- Hf3ScCsO8 (space group #8): r2SCAN0 calculated band gap 7.10 eV
- InCd2CuS4 (space group #82): DFT-HSE06 calculated band gap 1.49 eV
- Zn2CsP2 (space group #139): DFT-r2SCAN calculated band gap 0.00 eV
- Cs2AgSbTe4 (space group Fddd): DFT-HSE06 calculated band gap 0.84 eV
- ordered GeTe0.875Se0.125 (space group #160): DFT-HSE06 calculated band gap 0.63 eV
- Al2NdLaO6 (space group #155): DD-r2SCANH (remark: 4f levels left out) calculated band gap 6.50 eV
- ZrWCo (space group Imma): DFT-r2SCAN calculated band gap 0.00 eV
- Fe2CdF6 (space group #136): r2SCAN+U calculated band gap 1.88 eV